DFT results

[r²SCAN+rVV10 with HSE06 band edges] perovskite YScO3(001) covered by cubic InSb(110): valence band offset (InSb relative to YScO3) = 2.88 eV, conduction band offset (InSb relative to YScO3) = -3.34 eV